At the DFT-PBEsol level, Fe2GeSi (P4/mmm) shows a bulk modulus of 229 GPa. According to PET-OMat-S (machine-learned potential), Al₂Ag₂SeS₃ (C2) has a bulk modulus of 60 GPa. According to EAM (force field), NiCu3Al3 (R3m) (remark: doubtful: it relaxed to a cell whose proportions differ from the given one's by over 8%) has a bulk modulus of 84 GPa. According to DFT-PBEsol, SnZnCs₂Se₄ (I4̄2m) has a bulk modulus of 22 GPa. At the MACE-MPA-0 (machine-learned potential) level, Zn₂ZrY (P4/mmm) shows a bulk modulus of 70 GPa. According to PET-MAD-S 1.6 (machine-learned potential), Sn₂ScZr₅ (I4/mmm) has a bulk modulus of 86 GPa. According to SevenNet-l3i5 (machine-learned potential), Fe₂LaPN (Cmcm) has a bulk modulus of 130 GPa. According to PET-OMAD-S (machine-learned potential), Zn₂Au₃AgPd₄ (Amm2) has a bulk modulus of 160 GPa. At the DFT (LDA) level, BaGeAs (P6̄m2) shows a bulk modulus of 48 GPa. At the EAM (force field) level, Ni₆PtPd₃ (Pm) shows a bulk modulus of 170 GPa. At the MACE-MPA-0 (machine-learned potential) level, Nb₃TaN₄O₄ (Cm) shows a bulk modulus of 192 GPa. According to DFT (r2SCAN), Zn₃Mg₂S₃O₂ (P1) has a bulk modulus of 91 GPa. According to SevenNet-0 (machine-learned potential), Ag4Ga4Se7S (P1) has a bulk modulus of 47 GPa. At the PET-OMAD-S (machine-learned potential) level, Al₄GaInSbAs₅ (Cm) shows a bulk modulus of 60 GPa. According to SevenNet-l3i5+D3(BJ) (machine-learned potential), RbLiSnBr3Cl3 (P1) has a bulk modulus of 12 GPa. At the PET-MAD-S 1.6+D3(BJ) (machine-learned potential) level, PtSn₃S₈ (P3̄m1) shows a bulk modulus of 43 GPa. According to PET-MAD-S 1.6 (machine-learned potential), Hf2Rh2In (P4/mbm) has a bulk modulus of 156 GPa. At the rVV10 level, Ge3ZnO4 (Pm) shows a bulk modulus of 29 GPa. At the MACE-MPA-0 (machine-learned potential) level, Ta2AgPd3Cu2 (I4/mmm) shows a bulk modulus of 150 GPa. At the DFT-PBEsol level, AlLuMgO₄ (R3m) shows a bulk modulus of 162 GPa. According to DFT-PBEsol, V₂Ti₂ZrN₅ (I4/mmm) has a bulk modulus of 294 GPa. At the rigid-ion Morse (force field) level, Ti2GeO6 (C222) shows a bulk modulus of 98 GPa. According to hybrid DFT (HSE06), Al₂Pt₃Ca (P6/mmm) has a bulk modulus of 144 GPa. At the PET-OMat-S (machine-learned potential) level, CuWTa₂ (P4/mmm) shows a bulk modulus of 200 GPa. According to MACE-MPA-0 (machine-learned potential), Al2SiS (I-42d) has a bulk modulus of 78 GPa. According to PET-MAD-S 1.6 (machine-learned potential), SnSi₈C (Cm) has a bulk modulus of 92 GPa. At the SevenNet-l3i5+D3(BJ) (machine-learned potential) level, Sn₂Ca₁₂SiGeO₄ (Pmm2) shows a bulk modulus of 72 GPa. At the PET-OMAD-S (machine-learned potential) level, Ru₃Ge (P6₃/mmc) shows a bulk modulus of 275 GPa. According to PET-OMAD-S (machine-learned potential), LuLi4Ag (P6/mmm) has a bulk modulus of 29 GPa. At the MACE-MPA-0 (machine-learned potential) level, Co₃Mn₂Ta (Cmmm) shows a bulk modulus of 189 GPa. According to MACE-MPA-0+D3(BJ) (machine-learned potential), MoWSe₂Te₂ (Cm) has a bulk modulus of 49 GPa. According to DFT-PBEsol, AuBa₂O₂F (R3̄m) has a bulk modulus of 47 GPa.